Simulation summary

| Crystal | Space group | Functional | Result |
|---|---|---|---|
| β-MnTe2O5 | - | r²SCAN+U | frequency of the lowest-lying optic mode at the zone centre 30 cm^-1 |
| MnV5O12 | P1 | r²SCAN+U | frequency of the lowest-lying optic mode at the zone centre 74 cm^-1 |
| TiCuNa2O4 | P-1 | r²SCAN+U | frequency of the lowest-lying optic mode at the zone centre 107 cm^-1 |
| Ta2Hf2C2AsP | Pm | r2SCAN | frequency of the lowest-lying optic mode at the zone centre 89 cm^-1; highest Γ-point phonon frequency without LO–TO splitting 610 cm^-1 |
| LiI | Fm-3m | r²SCAN+D4 | frequency of the lowest-lying optic mode at the zone centre 134 cm^-1; highest zone-centre vibrational frequency including the LO shift 281 cm^-1; smallest principal static dielectric constant 16.96 |
| Y2AlMoO6 | P21/c | r²SCAN+U | frequency of the lowest-lying optic mode at the zone centre 106 cm^-1 |
| ordered NaSn0.5Ge0.5I1.5Br1.5 | R3 | r²SCAN+rVV10 | frequency of the lowest-lying optic mode at the zone centre 35 cm^-1; highest zone-centre vibrational frequency including the LO shift 186 cm^-1; average polar-mode frequency ⟨ω⟩ 56 cm^-1 |
| CuBa2O3 | Immm | r²SCAN+U | frequency of the lowest-lying optic mode at the zone centre 89 cm^-1 |